Simulation summary

Calculations on MgIrGe [P-62m, No. 189] with MS0 yield a theoretical energy gap of 0.00 eV.
With hybrid DFT (HSE06), we obtain for the (001) surface of PbBiO2F [P21/m] (14.4 Å film) a surface formation energy of 0.39 J/m2.
Calculations on the (010) surface of W4Mo2C3 [Cm] (13.5 Å film) with DFT-PBEsol yield a workfunction of 4.59 eV.
With DFT-PBEsol, we obtain for Ti2MoMn3 [P4/mmm, No. 123] (remark: without LO-TO splitting) a highest phonon wavenumber at q = 0 (without LO–TO splitting) of 327 cm-1.
Calculations on bismuth telluride [Cm, No. 8] with DD-PBE0 yield a theoretical energy gap of 0.51 eV. In experiments on Bi2Te3 (tellurobismuthite, R-3m), the band gap is 0.15 eV.
With DFT-PBEsol, we obtain for Sr2Hg4In2BiSb [Cm, No. 8] an electronic DOS in a window of about ±0.4 eV centered on the Fermi energy of 0.306 states/eV per atom and an alloy formation enthalpy from the C2/m parent compounds SrHg2InBi and SrHg2InSb of 0.786 meV atom⁻¹.
Calculations on Pt substituting for Rh in RhBiSe [P213] (1 in 8) with hybrid DFT (HSE06) (remark: doubtful: it includes the strain energy of another functional's geometry) yield a substitutional energy of 0.61 eV.
Calculations on Fe substituting for Si in Mg2GeSiN4 [Pmn21] (1 in 4) with PBEsol+U yield a net μ_spin per cell of 4 Bohr magnetons and a maximum local spin moment of 3.719 Bohr magnetons.
Calculations on the (1 1 0) face of IrRhIn2 [Fm-3m, No. 225] (film thickness 9.1 Å) with HISS+SOC yield a workfunction of 4.79 eV.
Calculations on YPd4P2 [P42/mnm, No. 136] with DFT (r2SCAN) yield a lattice constant a of 7.669 Å and a lattice parameter c of 3.806 Å.
With hybrid DFT (HSE06), we obtain for a (100)-oriented film of Au2Ag12In5 (thickness ≈ 13 Å, indices referred to the ordered cell, Pd substituted for the outermost In) a workfunction of 4.32 eV.
Calculations on a neutral Sc vacancy (site 1 of 4) in Sc7AlN8 [Pmmm] (32-atom cell) with DFT (r2SCAN) yield a mean radial shift ⟨Δr⟩ of the defect's first neighbours (negative if inward) of 0.112 Å and a max. displacement of host atoms of 0.140 Å.
With mBEEF, we obtain for a neutral Ga_B center in Ga4BAs5 [I-4, No. 82] (40 atoms per supercell, pure elements as reference) (remark: doubtful: it includes the strain energy of another functional's geometry) a defect formation enthalpy ΔH_f of -0.75 eV.
Calculations on Hf3ZrCl8 [Cm, No. 8] with HSE06+D3(BJ) yield a theoretical energy gap of 1.35 eV.
With HISS, we obtain for Pt6Te7I [Pm, No. 6] (middle pair) (remark: doubtful: it includes the strain energy of another functional's geometry) an energy change ΔE on forming the pair from isolated defects of 0.069 eV.
With HISS, we obtain for Tl substituting for Cs in Cs2CoS2F [P-3m1] (1 in 8) a theoretical widest gap in the density of states around E_F of 2.290 eV and a theoretical energy gap between occupied and unoccupied states of 2.290 eV.
With DFT-PBEsol, we obtain for a Zn_Al center in Ti8Al2CN5 [P-3m1, No. 164] (with 16.7% zinc) an electronic DOS in a window of about ±0.4 eV centered on the Fermi energy of 0.376 states/eV per atom.
With PET-OMat-S (machine-learned potential), we obtain for an In_Sb center in TiV5Sb2 [P-4m2, No. 115] (1/8 substitution) a substitutional energy of 1.38 eV.
With PET-OMat-S (machine-learned potential), we obtain for CaLa3Rh4Sn8 [Cm, No. 8] an enthalpy of formation of -0.74 eV atom⁻¹.
With DFT-PBEsol, we obtain for a neutral Mo vacancy (site 6 of 6) in TiNbMo14 [Cmmm] (32-atom cell, from the pure elements) a defect formation enthalpy ΔH_f of 3.37 eV.
With hybrid DFT (HSE06), we obtain for the (0 1 0) face of LaN2 [C2/c, No. 15] (film thickness 8.2 Å) an electronic DOS in a window of about ±0.2 eV centered on the Fermi energy of 0.323 states/eV per atom.
With DFT (r2SCAN), we obtain for an Ag_Zn center in Zn3Ga5 [R-3m, No. 166] (1/12 substitution) a substitutional energy of -0.07 eV.
Calculations on a neutral V_Si center in TiNbSi2As2 [P4mm, No. 99] (24-atom supercell) with SCAN yield an electronic DOS in a window of about ±0.4 eV centered on the Fermi energy of 0.357 states/eV per atom.
Calculations on Ag2CdSiS3Se [Cm] with r2SCAN+rVV10 yield a V/N of 22.7 Å³/atom.